Computed values

- beta-CoGa, (221)-oriented surface: DFT (r2SCAN) surface energy 1.84 J/m²
- InSnF3 [Cm], (100)-oriented surface: r2SCAN+rVV10 (remark: perhaps lowered by a distortion) surface energy 0.29 J/m²
- SrP [P-62m], (10-11) surface: DFT (r2SCAN) (remark: may be polar) surface energy 0.82 J/m²
- ScPd15Pb4 [P4/mmm], (001) surface: DFT (r2SCAN) surface energy 1.28 J/m²